Simulation summary

Within GGA-PBEsol, the band of the C-H stretch of CH bonded to two C and Pt (4 modes per cell) at the reacting site after the step Pt(MeCp)Me3 → C9H15Pt* + H* (Pt(MeCp)Me3 dissociates at a C-H bond of the ring's methyl) on ruthenium(0001) carrying a quarter monolayer of oxygen in hcp hollows, (2×2) (1.0 nm² cell) (remark: such values missed their lab check in r2SCAN+rVV10; the product may have lower forms) is found to have a harmonic wavenumber (intensity-weighted mean) of 3148 cm-1.
Within PBEsol + defect scattering theory, the V_Al–N_i complex in Al3Ta (I4/mmm) (vacancy on the 4d Al site, D022 structure) (remark: not checked against measurements; only the initial slope, as a whole at.% may add far less; spin-orbit coupling would change it) is found to have a residual resistivity in the dilute limit (averaged over directions) of 212 μΩ cm per at.%.
Si on Sb's site at the Sb core of the 30° Shockley partial in AlSb (F-43m) (Burgers vector 1/6⟨112⟩, line along ⟨110⟩, glide plane (111), core structure: glide set, with its core atoms paired along the line, one defect per 17.5 Å of line) was studied in HSE06 on r2SCAN geometries (remark: the same calculation in r2SCAN missed its lab check in Si; includes the potential of a charged line, which depends on the cell), where its binding energy to the dislocation (positive if they attract, Fermi level 0.14 eV above the valence band) equals 0.40 eV and its binding energy to the dislocation (positive if they attract, Fermi level 1.01 eV above the valence band) equals 0.40 eV.
Within r2SCAN+rVV10, the reaction OH* → O* + H* (decomposition of an adsorbed fragment; the group's H moves to a surface N atom that is three or more bonds from its site, and its O atom bonds to a surface In atom that is two bonds from its site) at two bonded surface atoms (In-OH and N-H) on otherwise clean InN(10-10) surface (1.61 nm² cell) is found to have a length of the new H-N bond in the product of 1.02 Å and a length of the new O-In bond in the product of 2.11 Å.
2H-WSe2 (space group P63/mmc) with Re replacing 3.12% of the W atoms (5.0×10²⁰ cm⁻³) (bulk layered crystal, periodic array of neutral dopants, at the undoped r2SCAN+rVV10 lattice, site symmetry mm2, no spin-orbit coupling) was studied in LAK on r2SCAN+rVV10 geometries (remark: not checked against measurements; another form is close in energy, and other methods may prefer it), where its shift on doping of the lowest level into which the conduction band edge splits (majority spin) equals -0.539 eV, its spectral weight of the lowest level into which the conduction band edge splits (majority spin) equals 13 %, its shift on doping of the second-lowest level into which the conduction band edge splits (majority spin) equals 0.008 eV, its spectral weight of the second-lowest level into which the conduction band edge splits (majority spin) equals 49 %, its shift on doping of the third-lowest level into which the conduction band edge splits (majority spin) equals 0.092 eV and its spectral weight of the third-lowest level into which the conduction band edge splits (majority spin) equals 36 %.
A La_i center in C-type O3Y2 (in the lowest form on its migration path) was studied in r²SCAN (remark: not checked against measurements), where its lowest principal value of the elastic dipole (positive if it expands the crystal) (charge +3, Fermi level at the valence band top) equals 16.3 eV, its middle principal value of the elastic dipole (positive if it expands the crystal) (charge +3, Fermi level at the valence band top) equals 16.9 eV and its highest principal value of the elastic dipole (positive if it expands the crystal) (charge +3, Fermi level at the valence band top) equals 16.9 eV.
Within r²SCAN, an In atom (bonded to 6 O; 2.68 Å from the defect) at interstitial H (charge -1; as a hydroxyl; nearest metals In at 2.6 Å, In at 2.6 Å, In at 2.7 Å, Ga at 3.1 Å and In at 3.1 Å) in amorphous In-Ga-Zn-O (In:Ga:Zn = 4:1:1) (remark: such values missed their lab check, which had only other elements; a learned potential made the glass; metals trap two of the electrons, and in HSE06 such forms are almost never as stable as charge +1; includes a lasting rearrangement of the glass) is found to have a quadrupole coupling C_Q of ¹¹⁵In of 173 MHz and a field-gradient asymmetry η of 0.30.
An O atom (bonded to 1 In and 2 Ga; 2.85 Å from the defect) at an O vacancy (charge 0; the missing O was bonded to 1 In and 2 Ga; nearest metals In at 1.7 Å, Ga at 1.8 Å, Ga at 2.8 Å, Ga at 3.1 Å and In at 3.3 Å) in non-crystalline In-Ga oxide of metal composition In:Ga = 1:2 was studied in r²SCAN (remark: not checked against measurements; a learned potential made the glass; includes a lasting rearrangement of the glass; with the core hole its sign may differ), where its initial-state O 1s binding-energy shift (relative to its element's mean in the defect-free film) equals 0.03 eV and its initial-state O 1s binding-energy shift (relative to the same atom without the defect) equals 0.05 eV.
Within HSE, interstitial Fe inside the layer in free-standing monolayer 1T-PtSe2 (remark: the spin is unsure; such sites, shapes and spins missed their lab check) is found to have a net spin moment (charge 0) of 6 μB.
Within one-shot HSE06 on r2SCAN+rVV10 orbitals and geometries, a vacuum-separated ZrO2 (001) slab containing 6 cation planes and constructed from the non-centrosymmetric orthorhombic structure (space group Pca2_1) (polar axis c, with 1 × (F⁻ added on the positive face and H⁺ added on the negative face) per 27 Å² cell) (remark: not checked against measurements; rough, as the bare film leaves this phase) is found to have an energy change from the bare film (per pair of charges put on the faces, taking up HF, negative if favorable) of -0.668 eV.
The W_Hf–Mg_Hf complex in ordered Hf0.5Zr0.5O2 (Pc) (an ordered alloy, in its lowest form at each charge) was studied in HSE (remark: not checked against measurements), where its relaxation volume (charge -1, Fermi level at the valence band top) equals -3.0 Å³ and its relaxation volume (charge -1, Fermi level at the conduction band bottom) equals -4.7 Å³.
The recoil ejection of O from the surface of bare bixbyite In2O3(111) (kick 25° from the outward normal at a random open azimuth to the O atom, which has 3 O-In bonds to the surface and is outermost, 1.78 nm² cell at 0 K) was studied in r²SCAN, where its mean length of its O-In bonds to the surface (before the kick) equals 2.14 Å, its Bader charge of the kicked O (before the kick) equals -1.22 e and its mean Bader charge of the In bonded to it (before the kick) equals 1.90 e.
Interstitial Mo in InAl7N8 (Cm) (an ordered alloy) was studied in r²SCAN, where its Bader charge of the Mo atom (defect charge 0) equals -0.22 e.
An ordered monolayer of the amine C10H6F17N (R-NH2 → RNH2*, R = 1H,1H,2H,2H-perfluorodecyl) on pristine RuAl(110) (2.66 molecules per nm², 1 per cell) was studied in optB88-vdW on rev-vdW-DF2 geometries (remark: not checked against measurements; r2SCAN+rVV10's magnetism here may be an artefact; noisy by about 0.05 eV), where its work function of the uncoated surface equals 4.91 eV.
Within DD-RSH-CAM, Ru incorporated on the Dy sublattice in cubic Dy2O3 (Ia-3, #206) (on the 8a site with 6 O neighbours at a mean 2.28 Å) is found to have a distance from the Ru atom to its nearest neighbour, O (charge +1) of 2.02 Å, a displacement of the Ru atom from the lattice site (charge +1) of 0.00 Å, a distance from the Ru atom to its nearest neighbour, O (charge 0) of 2.10 Å, a displacement of the Ru atom from the lattice site (charge 0) of 0.00 Å, a distance from the Ru atom to its nearest neighbour, O (charge -1) of 2.23 Å and a displacement of the Ru atom from the lattice site (charge -1) of 0.00 Å.
Within HISS, an N dangling bond (backed by two Si) with added H near the interface of SiO2 on Si3N4 (model 2) (2.9 Å into the amorphous Si3N4 from interface 2) (remark: one site in one model; a lower structure may be missing; not checked against measurements) is found to have a passivation reaction energy (negative if exothermic) exchanging atoms with H2 molecules (Fermi level at mid-gap of amorphous Si3N4) of -1.99 eV.
Within BEEF-vdW on rev-vdW-DF2 geometries, an ordered monolayer of the thiol C12H23F3S (R-SH → RS* + ½ H2, R = 12,12,12-trifluorododecyl) on bare Ir(111) (remark: this kind of calculation missed its lab check) is found to have a packing density with the lowest energy per molecule (out of 3.14, 3.93 and 4.49) of 3.93 molecules/nm².
Co(tmeda)Cl2 adsorbed on Si-terminated CoSi2(111) precovered with 6.1 Co per nm² (1.49 nm² cell, tmeda: tetramethylethylenediamine) was studied in rev-vdW-DF2 (remark: this method missed its lab check on clean surfaces; an adsorbed state may be short-lived), where its adsorption energy (negative if bound) equals -2.59 eV.
Within RPBE on rescaled r2SCAN geometries, a free-standing 1.43 nm thick (001) film of Ru2Al3 (I4/mmm) (10 atomic layers, both faces Al-terminated and cut 1.26 Å above the next Ru layer, 300 K, current along [010]) (remark: not checked against measurements) is found to have a ballistic conductance per width (Fermi level shifted by -0.2 eV) of 10.1 G₀/nm, a ballistic conductance per width (Fermi level shifted by -0.1 eV) of 9.43 G₀/nm, a ballistic conductance per width (Fermi level shifted by +0.1 eV) of 8.47 G₀/nm and a ballistic conductance per width (Fermi level shifted by +0.2 eV) of 7.99 G₀/nm.
Si–N bond cleavage in the silicon nitride cluster model Si(OH)3-NHSi(OH)3 by HF with H3PO4 in aqueous solution (3 further explicit waters, etchant at 1 mol/L, its parts already together, associative path) was studied in r2SCAN-D4/SMD//B3LYP-D4 (remark: this method missed its lab check; rough, as its top isn't a saddle; ωB97M-V's Si-N barriers are far below those from measured etch rates), where its Gibbs energy barrier at 25 °C (largest rise from the reactants or any minimum reached first) equals 12.8 kJ/mol and its log10 of the Eyring rate per bond in s⁻¹ (25 °C, 1 mol/L of preassociated etchant) equals 10.5.
The P_In–Mg_In complex in zincblende InP (charge +1, Cs symmetry, local vibrational mode: the 9th highest of 12 found about its light atoms, in a phonon gap) was studied in r²SCAN (remark: further local modes may be missing), where its share of the mode's kinetic energy (on the defect's Mg) equals 0.27, its share of the mode's kinetic energy (on a P 2.50 Å from the defect's Mg, the higher in share of 2 such) equals 0.12, its share of the mode's kinetic energy (on a P 2.50 Å from the defect's Mg, the lower in share of 2 such) equals 0.09, its share of the mode's kinetic energy (on a nearby In, the highest in share of 3 such) equals 0.09, its share of the mode's kinetic energy (on a nearby In, the 2nd highest in share of 3 such) equals 0.07 and its share of the mode's kinetic energy (on a nearby In, the 3rd highest in share of 3 such) equals 0.06.
Within PBEsol ΔSCF on r2SCAN+rVV10 geometries, an Al atom (in CH4Al; bonded to H and C, and to 2 Cl of the surface) of reacted AlHMe2 (split into CH4AlCl (with Cl from the slab, on Cl) and CH3 (on Si)) on Si(100)-(2×1) with two Cl atoms per dimer, one at each end (coverage 0.85 per nm²) (remark: its lab check passed, but had no case like this; its calibration, in a metal, may not carry over; other products may be lower) is found to have a core-level Al 2p3/2 binding energy (from the vacuum level of the adsorbate-free surface, calibrated to one measured line) of 78.70 eV.
a lone Ga ad-atom on Al(111) was studied in r2SCAN+rVV10, where its distance to the nearest Al atom (at its lowest site) equals 2.63 Å, its height above the clean surface's outermost atom (at its lowest site) equals 1.94 Å, its magnitude of its Hirshfeld spin moment (at its lowest site) equals 0.00 μB and its energy in the hcp hollow less that in the fcc hollow equals -0.046 eV.
The reaction Si-CH3 + H2S → Si-SH + CH4 of one molecule with one Si-CH3 bond in carbon-doped oxide (SiCOH) with one CH3 per Si (amorphous Si22C22O33H66 model) (at one 1.85 Å bond picked for a low product, with the attacked Si bonded to 2 O and 2 C, and the leaving C to 3 H and 1 Si at angles of 111°, 111° and 112° to the bond, in the product) was studied in r2SCAN+rVV10 (remark: the glass is a bond-switching model), where its Bader charge of the attacked Si equals 3.01 e and its Bader charge of the molecule's S equals -0.72 e.
the aqueous cleavage of the Al-O bond of Al(OH)2(H2O)-OSi(OH)3 (a cluster model of a silicate of Al) by acetic acid (3 further explicit waters, etchant at 1 mol/L, a path on which the metal first binds the new group) was studied in PBE0-D3(BJ)/SMD//B3LYP-D4 (remark: this method missed its lab check; includes the metal's uptake of water; the metal may hold too few waters; forms with a further bridge, which can be much lower, were left out), where its Gibbs energy of the product complex relative to the separated reactants (25 °C) equals -10.2 kJ/mol.
A Zn atom (bonded to 5 O; 4.00 Å from the defect) at an O vacancy holding one H (charge -1; as H on metal; the missing O was bonded to 1 In, 1 Ga and 2 Zn; nearest metals Zn at 1.5 Å, Ga at 1.7 Å, Zn at 2.0 Å, In at 2.6 Å and Ga at 3.5 Å) in amorphous In-Ga-Zn-O (In:Ga:Zn = 1:3:6) was studied in r²SCAN (remark: not checked against measurements; a learned potential made the glass; metals trap two of the electrons, and in HSE06 such forms are almost never as stable as charge +1; without the cell's charged background, about 0.2 eV higher per unit of positive charge; with the core hole its sign may differ), where its initial-state Zn 1s binding-energy shift (relative to its element's mean in the defect-free film) equals 0.18 eV and its initial-state Zn 1s binding-energy shift (relative to the same atom without the defect) equals -0.10 eV.
Within HSE, an O vacancy near the interface of SiO2-on-Si(001) (structure model 3) (0.4 Å into the amorphous SiO2 from interface 1, at a site bonded to 2 Si) (remark: one site in one model; a metastable level; this method missed its lab check) is found to have a transition level above valence band of Si (+2/+1) of 0.27 eV, a transition level below conduction band of Si (+2/+1) of 0.86 eV, a transition level above valence band of amorphous SiO2 (+2/+1) of 3.72 eV and a transition level below conduction band of amorphous SiO2 (+2/+1) of 3.75 eV.
Within ωB97M-V//r2SCAN+rVV10, the ligand transfer F* + B(CH3)3 → CH3* + BF(CH3)2, which hands CH3 to a top La atom (originally bonded to 9 F) on LaF3(0001) surface (1.33 nm² cell) (remark: r2SCAN+rVV10 missed its lab check on barriers; a higher saddle may lie on the way; a lower path may exist; the barrier may be largely the molecule's release from another site; the saddle covers only a later part of the step) is found to have an activation barrier (from the adsorbed state) of 2.01 eV, a transition-state energy (relative to the separated reactants) of 1.24 eV and an overall barrier (largest rise from any state to a later one, desorption included) of 2.16 eV.
An unsupported nanowire of diameter 0.45 nm with its axis along [111], made of AlOs (Pm-3m) (6 atoms per repeat, as Al3Os3) was studied in r²SCAN (remark: not checked against measurements), where its excess energy over the bulk crystal (0 K) equals 2.018 eV/atom and its excess energy per nominal surface area (0 K) equals 2.67 J/m².
wurtzite GaN with 4.17% Be and 4.17% Ge on the cation sublattice (stress-free, one quasi-random Ga44Be2Ge2N48 cell) was studied in r2SCAN+rVV10, where its mean Bader charge of Ga equals 1.67 e, its mean Bader charge of Be equals 1.73 e, its mean Bader charge of Ge equals 2.07 e and its mean Bader charge of N equals -1.69 e.
A C atom (in C6H18N3Ti; bonded to 3 H and N; one of 6 alike) of the adsorbed product of the step O-H* + Ti(NMe2)4 → O-Ti(NMe2)3* + HNMe2 on hydroxylated β-Ga2O3(010) surface with 5.8 terminal and 5.8 bridging OH groups per nm² (coverage 0.73 per nm²) was studied in r2SCAN ΔSCF on r2SCAN+rVV10 geometries (remark: its lab check passed, but had no case like this; the product may have lower forms), where its core-level C 1s binding energy (from the vacuum level of the adsorbate-free surface, calibrated to one measured line) equals 290.52 eV.
N-for-O substitution at the (21-30) 180° domain wall of wurtzite-structure ZnO (an IDB* with a kink every 2½ cells, whose step moves those kinks, charge -1, one defect per 89 Å² of wall) was studied in HSE06 on r2SCAN+rVV10 geometries (remark: not checked against measurements), where its barrier for the same area of wall without the defect equals 0.486 eV.